Task: estimate the PBEsol result for FeCoSi [P-62m] (remark: without LO-TO splitting).
Answer: maximum zone-center phonon frequency (no LO-TO splitting) 501 cm⁻¹

Q: What does r²SCAN+D3(BJ) give for the point defect P(S) in Rb2AgTaS4 [P-1] (1 in 16)?
A: The net μ_spin per cell is 1 μ_B and the maximum local spin moment is 0.396 μ_B.

Q: What does r2SCAN give for a (11-20)-oriented surface of Hf4AuGeN2 [P-6m2] (8.0 Å film)?
A: The γ_surf is 1.86 J/m^2.

Task: estimate the MS0 result for the neutral point defect Vac(Si) in SrPd2GaSi [P4/nmm] (40-atom cell, from the pure elements) (remark: doubtful: it includes the strain energy of another functional's geometry).
Answer: E_form 1.22 eV

Task: estimate the r2SCAN result for NbAgGa2 [P4/mmm].
Answer: D(E) averaged from about 0.4 eV below to about 0.4 eV above EF 0.280 states/eV per atom

Task: estimate the r²SCAN+rVV10 result for the point defect Cu(Mg) in MgZn2Se3 [I-4m2] (11.1% Cu).
Answer: net μ_spin per cell 1 μ_B and maximum local spin moment 0.324 μ_B

Task: estimate the r2SCAN result for a slab cut parallel to the (001) plane of Y2NiSi2 (about 9 Å thick (on the ordered crystal's own axes), with Lu for the outermost Y).
Answer: D(E) averaged from about 0.2 eV below to about 0.2 eV above EF 0.404 states/eV per atom

Task: estimate the MS0 result for CsRbLiCdF6 [F-43m].
Answer: formation energy per atom -2.35 eV per atom

Task: estimate the MACE-MPA-0 (machine-learned potential) result for the neutral point defect Na(Lu) in NaCaLuH6 [P-6] (54-atom cell, from the pure elements).
Answer: E_form 3.28 eV

Q: What does MACE-MPA-0 (machine-learned potential) give for Cs2U2O6BrCl [Pm]?
A: The bulk modulus B0 is 21 GPa.

Task: estimate the r2SCAN result for the point defect Co(Ca) in CaCu2O3 [Pmmn] (1 in 8).
Answer: length of lattice vector a 4.052 angstrom, lattice parameter b 10.01 angstrom, c 3.513 angstrom, avg. dopant–NN distance (6 neighbors) 2.162 angstrom and relative change in volume per atom -2.369 %

Q: What does N12 give for KInF3 [R-3]?
A: The computed band-gap energy is 3.34 eV.

Q: What does MS1 give for NbAu8 [I4/mmm]?
A: The D(E) averaged from about 0.4 eV below to about 0.4 eV above EF is 0.626 states/eV per atom.

Task: estimate the PBEsol result for the (010) surface of Cu3O2F2 [P21/c] (12.0 Å film) (remark: doubtful: two programs disagree under PBEsol).
Answer: D(E) averaged from about 0.2 eV below to about 0.2 eV above EF 0.326 states/eV per atom, degree of spin polarisation around EF -38.23 % and maximum local spin moment 0.496 μ_B

Q: What does HSE06 give for a (0001)-oriented surface of NbNi3 [R-3m] (6.4 Å film)?
A: The D(E) averaged from about 0.2 eV below to about 0.2 eV above EF is 0.464 states/eV per atom.

Task: estimate the r²SCAN+SOC result for the point defect Pb(Zr) (site 1 of 3) in Zr5P2Se4 [C2/m] (1 in 15).
Answer: D(E) averaged from about 0.4 eV below to about 0.4 eV above EF 0.420 states/eV per atom

Q: What does r²SCAN+SOC give for a (110)-oriented surface of ScZrZn2 [Fm-3m] (9.3 Å film)?
A: The vacuum work function is 3.96 eV.

Q: What does MS0 give for LaPtAuAl5 [Imm2]?
A: The D(E) averaged from about 0.4 eV below to about 0.4 eV above EF is 0.293 states/eV per atom.

Task: estimate the rVV10 result for a neutral Sn vacancy (site 1 of 3) in TiSn3S5Se3 [P1] (24-atom cell) (remark: doubtful: the average over energy may be far from the value at the Fermi level itself, and can even change the other way).
Answer: D(E) averaged from about 0.4 eV below to about 0.4 eV above EF 0.337 states/eV per atom

Q: What does PBEsol give for Ta2NbSi2 [P4/mbm]?
A: The elastic stiffness coefficient c33 is 310.7 GPa, the elastic stiffness coefficient c44 is 147.2 GPa, the ν_VRH is 0.266, the polycrystalline longitudinal elastic wave velocity vl is 5.885 km/s, the polycrystalline shear wave velocity is 3.325 km/s and the Debye temperature from elastic constants is 441.3 K.

Task: estimate the HSE06 result for Cd substituting for Nb in Ba2LaNbO6 [C2/m] (1 in 4).
Answer: computed HOMO-LUMO energy gap ΔEHL 0.000 eV

Q: What does HISS give for a slab cut parallel to the (001) plane of HfCoAl2 (about 13 Å thick (on the ordered crystal's own axes), with Sn for the outermost Al)?
A: The D(E) averaged from about 0.2 eV below to about 0.2 eV above EF is 0.435 states/eV per atom.

Task: estimate the PET-OMat-S (machine-learned potential) result for a (001)-oriented surface of V3B3C [Cmcm] (4.4 Å film).
Answer: γ_surf 3.41 J/m^2

Task: estimate the r2SCAN result for Zr2NbVO8F2 [Cm].
Answer: formation energy per atom -3.27 eV per atom

Q: What does AM05 give for Ir4NbSn7 [Amm2] (middle pair) (remark: doubtful: it includes the strain energy of another functional's geometry)?
A: The binding energy Eb of the defect pair (negative for attraction) is 0.190 eV.

Q: What does PET-MAD-S 1.6 (machine-learned potential) give for the neutral point defect Vac(Sr) in Sr2CaPt6PdB2 [P-1] (36-atom cell, from the pure elements)?
A: The E_form is 2.21 eV.

Q: What does PET-MAD-S 1.6 (machine-learned potential) give for CaScPt2Al [I-4m2]?
A: The lowest zone-center optical phonon frequency (negative if imaginary) is 89.13 cm⁻¹.

Q: What does LDA give for the neutral point defect Vac(Ti) in HfTi2N4 [Cmcm] (42-atom cell, from the pure elements) (remark: doubtful: it includes the strain energy of another functional's geometry)?
A: The E_form is 9.94 eV.

Task: estimate the PBEsol result for the neutral point defect Vac(Mg) (next to 10 Mg) in SrMg11Ni [P-1] (26-atom cell, from the pure elements).
Answer: E_form 0.68 eV

Task: estimate the r²SCAN+rVV10 result for HfSnPt2Se8 [P2/m].
Answer: length of lattice vector a 6.391 angstrom, lattice parameter b 3.763 angstrom and c 11.84 angstrom

Task: estimate the r²SCAN+D3(BJ) result for the point defect O(Se) (site 3 of 4) in 4H(a)-TaSe2 (3.12% O) (remark: doubtful: the cells may differ in a second way, such as a distortion that only some of them made, so their differences needn't come from the stated change).
Answer: D(E) averaged from about 0.4 eV below to about 0.4 eV above EF 0.590 states/eV per atom

Q: What does PBEsol give for MgCdZn2S4 [I-42m]?
A: The theoretical density is 3.851 g/cm³, the ⟨dNN⟩ is 2.371 angstrom, the length of lattice vector a is 5.514 angstrom, the c is 11.22 angstrom and the average nearest-neighbor distance around Zn (CN = 4) is 2.338 angstrom.